First-principles data

Task: estimate the vdW-DF2 result for PtAg3 (Pm-3m) (remark: doubtful).
Answer: DOS within ~0.2 eV of E_F 0.274 states/eV per atom